first intermediate in the aqueous cleavage of the Si-Si bond of SiH2(OH)-SiH2CH3 (a cluster model of carbon-doped silicon) by F⁻, 3 further explicit waters, etchant at 1 mol/L, associative path; at this point: adduct / B3LYP-D4/C-PCM / Si-Si bond distance (bond to the leaving group) 2.357 Å / Si-F bond length (entering group) 1.899 Å / ∠(new bond, bond to LG) 85 degrees
gaseous TaEtCl2, name: dichloro(ethyl)tantalum / binary-encounter-Bethe (BEB) theory on Hartree-Fock orbitals with an ωB97M-V threshold (remark: not checked against measurements; Hartree-Fock's electronic state may differ from DFT's; a ground state's spin is unsure) / peak electron-impact TICS 16.4 Å² / electron energy at the ionization cross section maximum 70 eV
SiH₂Cl₂ on δ-Ni₂Si(100), Ni-terminated, in the b < a < c axis setting / optB88-vdW//rev-vdW-DF2 (remark: the same calculation in rev-vdW-DF2 missed its lab check) / adsorption energy E_ads (negative = bound) -1.72 eV / formation energy referenced to gas-phase HCl, SiH₄ and H₂ -3.37 eV
one Nb atom on free-standing monolayer h-BN with a V_B + 3 O complex (single B vacancy, 3 rim atoms replaced by O) / HSE06+rVV10 on r2SCAN+rVV10 geometries (remark: not checked against measurements; a trap on the path costs more to leave; assumes that the spin changes freely) / activation energy for penetration of the sheet from the site where it lands 1.48 eV
amorphous indium gallium zinc oxide with an atomic ratio of In:Ga:Zn = 4:2:3, In atom (bonded to 5 O; 3.83 Å from the defect) at interstitial H (charge -1; as H on metal; nearest metals Zn at 1.6 Å, In at 1.9 Å, In at 2.4 Å, In at 3.1 Å and In at 3.2 Å) / HSE06 on r2SCAN geometries (remark: such values missed their lab check, which had only other elements; a learned potential made the glass; usually not the lowest form at this charge; includes a lasting rearrangement of the glass) / ¹¹⁵In quadrupolar coupling constant C_Q 130 MHz
breakdown of CH₂NH₂ already adsorbed on Al-terminated θ-CuAl₂(001) into co-products CH₂* and NH₂* / rev-vdW-DF2 / breaking C-N bond distance at the TS 2.07 Å / transition-state imaginary-mode wavenumber with immobile slab atoms, sign dropped 414 cm-1 / net Bader charge on the adsorbate in the activated complex -1.32 e / ΔE_ZPE‡ for the forward reaction -0.15 eV
gas-phase reaction SiH3(NSi2H6) → SiH3 + NSi2H6, NSi2H6: disilylamido / r2SCAN-D4//PBE0-D3(BJ) (remark: not checked against measurements) / DH_298 (bond dissociation enthalpy) 419.6 kJ/mol
an isolated pair of neutral Lu and Hf atoms, lowest electronic state found, spin-unrestricted / scalar-relativistic r2SCAN / excess of α over β electrons at an interatomic distance of 1.1 Å 1 / excess of α over β electrons at an interatomic distance of 1.2 Å 3 / excess of α over β electrons at an interatomic distance of 1.3 Å 3 / excess of α over β electrons at an interatomic distance of 1.4 Å 3 / excess of α over β electrons at an interatomic distance of 1.5 Å 3 / excess of α over β electrons at an interatomic distance of 1.6 Å 3
the gas-phase dissociative electron attachment e⁻ + InMe(NH2)2 → InMe(NH2)⁻ + NH2 / B2GP-PLYP-D3(BJ)//ωB97X-D3(BJ) (remark: not checked against measurements; a structure keeps a stray imaginary mode) / thermochemical onset at 0 K 1.62 eV
low-density a-InGaZnO₄ (ρ = 5.53 g/cm³), In atom (bonded to 6 O; 3.56 Å from the defect) at an O vacancy (charge +2; the missing O was bonded to 3 In; nearest metals In at 2.3 Å, In at 2.4 Å, In at 3.0 Å, Ga at 3.5 Å and In at 3.6 Å) / HSE06 on r2SCAN geometries (remark: such values missed their lab check, which had only other elements; a learned potential made the glass; includes a lasting rearrangement of the glass) / ¹¹⁵In quadrupolar coupling constant C_Q -208 MHz
amorphous indium gallium zinc oxide with an atomic ratio of In:Ga:Zn = 1:1:4, Zn atom (neighbours O at 1.93, 1.98 and 2.02 Å; nearest metal Zn at 2.93 Å; 1.89 Å from the defect) with the most spin in its sphere at an O vacancy (charge +1; the missing O was bonded to 4 Zn; nearest metals Zn at 1.9 Å, Zn at 1.9 Å, Zn at 2.7 Å, Zn at 2.7 Å and Zn at 3.4 Å) / HSE06 on r2SCAN geometries (remark: not checked against measurements; a learned potential made the glass; it may ionize in a larger cell; the isotropic part lacks core polarization; this form is never the stable one in HSE06) / contact hyperfine coupling to the Zn-67 nucleus 386 MHz / ⁶⁷Zn HFC tensor principal value of least magnitude 375 MHz / ⁶⁷Zn hyperfine principal value (intermediate in magnitude) 376 MHz / largest-magnitude principal component of the zinc-67 hyperfine interaction 408 MHz
HfZrO₄ in Pc, Cr_Hf center, an ordered alloy, in its lowest form at each charge / r2SCAN meta-GGA (remark: not checked against measurements) / transition level ε(0/-1) measured from the VBM 1.32 eV / rate of change with pressure of ET − EV for the (0/-1) level 11 meV/GPa / shift per unit pressure of the (0/-1) trap depth measured from the conduction band edge, EC − ET 2 meV/GPa
amorphous indium gallium zinc oxide with an atomic ratio of In:Ga:Zn = 3:1:2, O atom (neighbours In at 2.09 Å (which has 5 O), In at 2.16 Å (6 O), In at 2.19 Å (6 O); 3.59 Å from the defect) at an O vacancy (charge +2; the missing O was bonded to 2 In and 1 Ga; nearest metals Ga at 2.4 Å, In at 2.6 Å, Ga at 3.2 Å, In at 3.3 Å and Zn at 3.4 Å), 1 eV broadening, energy scale calibrated to ZnO's measured peak / LAK with a full core hole on r2SCAN geometries (remark: such values missed their lab check; a learned potential made the glass) / oxygen K-edge XAS onset (0.25 Mb cross-section threshold) 530.97 eV / centre of gravity of the oxygen K-edge X-ray absorption spectrum over 528–548 eV 537.77 eV / energy of the 1st of 2 peaks in the oxygen K-edge X-ray absorption spectrum 533.5 eV / energy of the 2nd of 2 peaks in the O K-edge XANES 538.5 eV
amorphous SiO₂ surface at a coverage of 4.1 OH per nm², F atom (in a molecule with no bond to the surface; bonded to C; one of 3 alike) of intact adsorbed CF3COOH, coverage 0.69 per nm² / r2SCAN ΔSCF on r2SCAN+rVV10 geometries (remark: not checked against measurements; one small patch, and a learned potential made the glass; the surface is metastable, as it has a lower form) / ΔBE(F 1s) vs. F bonded to C in CF₃COOH(g) -0.78 eV / F 1s CLS in the initial-state approximation, relative to F bonded to C in isolated CF₃COOH molecules -0.04 eV / F 1s final-state shift (screening part only) vs. C-bonded F in CF₃COOH(g) -0.74 eV
gaseous TaCl(OH), name: chloro(hydroxo)tantalum / binary-encounter-Bethe (BEB) theory on Hartree-Fock orbitals with an ωB97M-V threshold (remark: not checked against measurements; Hartree-Fock's electronic state may differ from DFT's; a ground state's spin is unsure) / total electron-impact ionization cross section at 50 eV 9.92 Å² / total electron-impact ionization cross section at 70 eV 10.3 Å² / total electron-impact ionization cross section at 100 eV 9.88 Å² / total electron-impact ionization cross section at 200 eV 7.78 Å² / total electron-impact ionization cross section at 500 eV 4.56 Å² / total electron-impact ionization cross section at 1000 eV 2.77 Å²
CaPdPb in Pnma, r2SCAN structure, axes b < a < c / LAK + Boltzmann transport with a constant relaxation time (remark: the same calculation in r2SCAN missed its lab check on Hall coefficients for a constant mean free path) / ordinary low-field Hall coefficient RH for B ∥ a at 295 K (negative for electrons) 0.429 ×10⁻¹⁰ m³/C / ordinary low-field Hall coefficient RH for B ∥ b at 295 K (negative for electrons) -3.99 ×10⁻¹⁰ m³/C / low-field ordinary Hall coefficient RH at 295 K for B ∥ c -4.25 ×10⁻¹⁰ m³/C / ordinary RH at 295 K (low-field limit, directional average, negative if electron-like) -2.60 ×10⁻¹⁰ m³/C
4H-SiC, Ti_Si–Oᵢ complex, 4H polytype, charge 0, Cs symmetry, local vibrational mode: the 2nd highest of 2, in a phonon gap / PBEsol at r2SCAN's lattice (remark: its lab check passed, but had no case like this; the structure may be metastable in r2SCAN) / harmonic wavenumber ν̃ 667 cm-1
gas-phase reaction InCl2(NMe2) → InHCl2 + MeN=CH2 / r2SCAN-D4//PBE0-D3(BJ) (remark: not checked against measurements) / ΔH‡_298K for a single step 148.6 kJ/mol
a-Al₂O₃ with a surface OH coverage of 7.2 per nm², bis(tert-butylimido)bis(dimethylamido)molybdenum adsorbed, 2.22 nm² cell, gas at 10 Pa / transition-state theory on HSE06-D3(BJ)//r2SCAN+rVV10 (remark: not checked against measurements; includes a surface proton's move; one patch of a glass that a learned potential made; the slab has a lower form) / base-10 logarithm of the equilibrium fractional coverage of the intact adsorbate at 250 °C, without reactions -4.2
elementary step CH₃C* + * → CH₃* + C* on Co(0001) / harmonic transition-state theory on r2SCAN+rVV10//rev-vdW-DF2 (remark: the same calculation in rev-vdW-DF2 missed its lab check on barriers) / base-10 logarithm of the forward reaction rate constant in s⁻¹ at 200 °C -7.1 / base-10 logarithm of the forward reaction rate constant in s⁻¹ at 300 °C -3.6 / base-10 logarithm of the forward reaction rate constant in s⁻¹ at 400 °C -1.1 / log10 of the reverse rate coefficient in s⁻¹ per surface site at 300 °C, for unit coverages of the reacting species 3.5
gaseous TaCl4(py), name: tetrachloro(pyridine)tantalum / ωB97M-V//ωB97X-D3(BJ) (remark: not checked against measurements) / AIE 6.56 eV
Cu in Fm-3m, decohesion at a (111) layer of interstitial helium atoms, 4.52 He per nm² or 1 per 4 primitive cells of the plane, neutral cell, cut between atomic planes 2.06 Å apart, with He on the relaxed surface after cleaving / r2SCAN meta-GGA / net Bader charge of helium 0.00 e / d_min(He-Cu) 3.768 Å
amorphous indium gallium zinc oxide with an atomic ratio of In:Ga:Zn = 3:1:1, In atom (bonded to 6 O at 2.09 to 2.41 Å), defect-free, quenched sample 2 / HSE06 on r2SCAN geometries (remark: such values missed their lab check, which had only other elements; a learned potential made the glass; the sign means little, as η is near 1) / ¹¹⁵In quadrupolar coupling constant C_Q 191 MHz
one additional N atom incorporated in an amorphous WN matrix, in one cell, at the most stable site, with nearby atoms W 2.00, W 2.05, W 2.06, W 2.15 Å away, without zero-point energy / PBEsol on rescaled r2SCAN geometries (remark: not checked against measurements; a learned potential made the glass) / incorporation energy per atom at the most stable site (N₂ gas reference) -0.62 eV